First-principles data

compound; system; method; remark; activation barrier from the adsorbed reactant [eV]
elementary step AlH3(N(CH3)3)(ads) → AlH3(ads) + N(CH3)3(ads) on Mo(110) bearing an O precoverage of 10.7 nm⁻²; lateral cell area: 1.12 nm²; RPBE//rev-vdW-DF2; "the layer rearranges into a higher form than its reference, and a lower one may exist; an adsorbed state may be short-lived; it may split as it lands; the layer has a lower arrangement that the search missed; only an estimate, as no saddle converged; further bonds break past the saddle"; 0.83